Calculated properties

Calculations on BaCa2Mg (P4/mmm) with DFT-r2SCAN yield a density of states within about 0.4 eV of the Fermi level of 1.147 states/eV per atom.

Calculations on a neutral Mo-on-W antisite (Mo_W) in W2MoReS8 (Imm2) (periodic cell with 24 atoms) with GFN1-xTB (tight binding) (remark: doubtful: it relaxed to a cell whose proportions differ from the given one's by over 8%) yield a density of states within about 0.4 eV of the Fermi level of 0.220 states/eV per atom.